First-principles data

## LiRhSe₂ (space group No. 164)
PBEsol results
c13: 38.54 GPa
c33: 64.79 GPa
c44: 32.87 GPa
Poisson's ratio νH in the Hill approximation: 0.261
longitudinal wave velocity of the polycrystalline aggregate: 4.183 km/s
polycrystalline shear wave velocity: 2.380 km/s

## IrSeF (space group No. 156)
r2SCAN+D3(BJ) results
c13: 33.70 GPa
c33: 48.41 GPa
c44: 23.52 GPa
Poisson's ratio νH in the Hill approximation: 0.261

## Mg₂Cd₂S₃Se (space group No. 160)
PBEsol results
c13: 39.93 GPa
c33: 90.41 GPa
c44: 14.87 GPa
median of the energy distribution of optical transitions: 5.893 eV
Poisson's ratio νH in the Hill approximation: 0.364
longitudinal wave velocity of the polycrystalline aggregate: 4.587 km/s

## NiPd₂Fe (space group No. 123)
r²SCAN results
c13: 162.6 GPa
c33: 256.6 GPa
c44: 108.4 GPa
largest on-site spin moment: 3.487 μ_B
orbital magnetic moment μL of the most magnetic species: 0.054 μ_B
Poisson's ratio νH in the Hill approximation: 0.318

## Co2IrNi3Ga2 (space group P-4m2)
LDA results
c13: 211.0 GPa
c33: 303.5 GPa
c44: 129.8 GPa
largest on-site spin moment: 1.345 μ_B
E_MAE (easy axis > 0): -0.067 meV/atom
magnetocrystalline anisotropy energy per unit volume (positive values favor an easy axis): -0.954 MJ/m³

## Zr₂O (space group No. 164)
PBEsol results
c13: 114.6 GPa
c33: 303.3 GPa
c44: 87.13 GPa
Poisson's ratio νH in the Hill approximation: 0.281
longitudinal wave velocity of the polycrystalline aggregate: 6.482 km/s
polycrystalline shear wave velocity: 3.580 km/s

## Mn₂Fe₂PtNi₃ (space group No. 107)
PBEsol results
c13: 162.1 GPa
c33: 348.8 GPa
c44: 150.2 GPa
largest on-site spin moment: 2.593 μ_B
Poisson's ratio νH in the Hill approximation: 0.268
longitudinal wave velocity of the polycrystalline aggregate: 5.732 km/s

## Li₃Hg₂In₃Se₈ (space group No. 81)
PBEsol results
c13: 32.53 GPa
c33: 49.30 GPa
c44: 20.14 GPa
Poisson's ratio νH in the Hill approximation: 0.340
longitudinal wave velocity of the polycrystalline aggregate: 3.152 km/s
polycrystalline shear wave velocity: 1.553 km/s

## NbRuGe (space group No. 187)
r²SCAN results
c13: 98.10 GPa
c33: 384.8 GPa
c44: 67.23 GPa
Poisson's ratio νH in the Hill approximation: 0.321
longitudinal wave velocity of the polycrystalline aggregate: 5.978 km/s
polycrystalline shear wave velocity: 3.067 km/s

## FePd3Ni4 (space group I4/mmm)
r²SCAN results
c13: 163.1 GPa
c33: 255.2 GPa
c44: 116.5 GPa
largest on-site spin moment: 3.333 μ_B
Poisson's ratio νH in the Hill approximation: 0.312
longitudinal wave velocity of the polycrystalline aggregate: 5.519 km/s

## MoNi₄ (space group No. 166)
PBEsol results
c13: 132.2 GPa
c33: 414.4 GPa
c44: 88.94 GPa
largest on-site spin moment: 0.571 μ_B
Poisson's ratio νH in the Hill approximation: 0.353
longitudinal wave velocity of the polycrystalline aggregate: 5.847 km/s

## TiNi₇ (space group No. 187)
PBEsol results
c13: 143.0 GPa
c33: 388.2 GPa
c44: 68.10 GPa
largest on-site spin moment: 0.329 μ_B
Poisson's ratio νH in the Hill approximation: 0.334
longitudinal wave velocity of the polycrystalline aggregate: 6.139 km/s

## Lu₂C (space group No. 166), on the lattice of Y2C
HSE06 results
c13: 4.94 GPa
c33: 92.88 GPa
c44: 20.42 GPa
Poisson's ratio νH in the Hill approximation: 0.199
longitudinal wave velocity of the polycrystalline aggregate: 3.477 km/s
polycrystalline shear wave velocity: 2.133 km/s

## CrCo₇ (space group No. 187)
LDA results
remark: doubtful
c13: 147.0 GPa
c33: 534.5 GPa
c44: 130.0 GPa
largest on-site spin moment: 1.368 μ_B
E_MAE (easy axis > 0): -0.001 meV/atom
magnetocrystalline anisotropy energy per unit volume (positive values favor an easy axis): -0.015 MJ/m³

## Ta₃Al (space group No. 123), on the lattice of V3Al
r²SCAN results
c13: 327.8 GPa
c33: 535.3 GPa
c44: 148.1 GPa
Poisson's ratio νH in the Hill approximation: 0.354
longitudinal wave velocity of the polycrystalline aggregate: 5.850 km/s
polycrystalline shear wave velocity: 2.778 km/s

## Pb₃SeO₆ (space group No. 148)
PBEsol results
c13: 63.72 GPa
c33: 135.8 GPa
c44: 36.85 GPa
Poisson's ratio νH in the Hill approximation: 0.367
longitudinal wave velocity of the polycrystalline aggregate: 3.718 km/s
polycrystalline shear wave velocity: 1.704 km/s

## BeHg₂ZnTe₄ (space group No. 115)
PBEsol results
c13: 39.87 GPa
c33: 67.20 GPa
c44: 27.16 GPa
Poisson's ratio νH in the Hill approximation: 0.317
longitudinal wave velocity of the polycrystalline aggregate: 3.276 km/s
polycrystalline shear wave velocity: 1.695 km/s

## Cr₃Pt₅ (space group No. 123)
r²SCAN results
c13: 167.8 GPa
c33: 274.1 GPa
c44: 106.1 GPa
largest on-site spin moment: 3.212 μ_B
Poisson's ratio νH in the Hill approximation: 0.321
longitudinal wave velocity of the polycrystalline aggregate: 4.453 km/s

## Ga2CS (space group P-4m2)
PBEsol results
c13: 76.92 GPa
c33: 185.4 GPa
c44: 75.90 GPa
Poisson's ratio νH in the Hill approximation: 0.255
longitudinal wave velocity of the polycrystalline aggregate: 6.438 km/s
polycrystalline shear wave velocity: 3.691 km/s

## NaTaO2 (space group P63/mmc)
PBEsol results
c13: 59.77 GPa
c33: 262.5 GPa
c44: 81.27 GPa
Poisson's ratio νH in the Hill approximation: 0.222
longitudinal wave velocity of the polycrystalline aggregate: 5.934 km/s
polycrystalline shear wave velocity: 3.549 km/s

## BaAl₂Ga₂O₇ (space group No. 176), at 4.5 GPa
r²SCAN results
c13: 101.0 GPa
c33: 345.7 GPa
c44: 80.05 GPa
Poisson's ratio νH in the Hill approximation: 0.299
longitudinal wave velocity of the polycrystalline aggregate: 7.503 km/s
polycrystalline shear wave velocity: 4.019 km/s

## ZrIr₂Au (space group No. 123)
r²SCAN results
c13: 192.3 GPa
c44: 142.6 GPa
polycrystalline shear wave velocity: 2.617 km/s
ΘD (elastic): 343.5 K

## Zn₂SiTe₄ (space group No. 121)
PBEsol results
c13: 28.78 GPa
c33: 48.12 GPa
c44: 29.62 GPa
Poisson's ratio νH in the Hill approximation: 0.260
longitudinal wave velocity of the polycrystalline aggregate: 3.278 km/s
polycrystalline shear wave velocity: 1.867 km/s

## KAuH₃ (space group No. 139)
vdW-DF2 results
c13: 9.02 GPa
c33: 44.98 GPa
c44: 8.08 GPa
Poisson's ratio νH in the Hill approximation: 0.272
longitudinal wave velocity of the polycrystalline aggregate: 2.611 km/s
polycrystalline shear wave velocity: 1.461 km/s

## Mn2IrRu2PtAl2 (space group P-4m2)
r²SCAN results
c13: 162.1 GPa
c33: 327.6 GPa
c44: 148.2 GPa
largest on-site spin moment: 3.570 μ_B
Poisson's ratio νH in the Hill approximation: 0.270
longitudinal wave velocity of the polycrystalline aggregate: 5.717 km/s

## Ni₂CuSn (space group No. 123), on the lattice of Pd2CuSn
r²SCAN results
c13: 43.58 GPa
c33: 101.8 GPa
c44: 35.98 GPa
largest on-site spin moment: 0.000 μ_B
Poisson's ratio νH in the Hill approximation: 0.270
longitudinal wave velocity of the polycrystalline aggregate: 3.646 km/s

## Ac₂SeTeCl₂ (space group No. 164)
PBEsol results
c13: 33.45 GPa
c33: 62.16 GPa
c44: 21.40 GPa
Poisson's ratio νH in the Hill approximation: 0.374

## α-MoB2 (space group P6/mmm)
PBEsol results
c13: 246.4 GPa
c33: 410.9 GPa
c44: 156.2 GPa
Poisson's ratio νH in the Hill approximation: 0.278
longitudinal wave velocity of the polycrystalline aggregate: 8.492 km/s
polycrystalline shear wave velocity: 4.709 km/s

## LuOH (space group R-3m)
r²SCAN results
c13: 79.57 GPa
c33: 207.6 GPa
c44: 64.21 GPa
Poisson's ratio νH in the Hill approximation: 0.301
longitudinal wave velocity of the polycrystalline aggregate: 4.857 km/s
polycrystalline shear wave velocity: 2.590 km/s

## TaS (space group I41md)
r²SCAN results
c13: 147.0 GPa
c33: 296.7 GPa
c44: 103.6 GPa
Poisson's ratio νH in the Hill approximation: 0.292
longitudinal wave velocity of the polycrystalline aggregate: 5.478 km/s
polycrystalline shear wave velocity: 2.971 km/s

## MgFe₂B₂ (space group No. 139)
PBEsol results
remark: not the ground state
c13: 130.1 GPa
c33: 367.3 GPa
c44: 116.0 GPa
largest on-site spin moment: 1.227 μ_B
Poisson's ratio νH in the Hill approximation: 0.313

## Pt3In (space group I4/mmm)
HSE12s results
c13: 204.9 GPa
c33: 248.7 GPa
c44: 75.22 GPa
Poisson's ratio νH in the Hill approximation: 0.394
longitudinal wave velocity of the polycrystalline aggregate: 3.926 km/s
polycrystalline shear wave velocity: 1.643 km/s